DFT results

Q: What does RPBE give for Ni diffusion along the Σ3(112)[1$\bar{1}$0] symmetric tilt GB in fcc Al (remark: the same calculation in r2SCAN missed its lab check; may depend on the cell's width)?
A: The Ni interstitial/interstitialcy migration energy, [11$\bar{1}$] direction is 1.29 eV.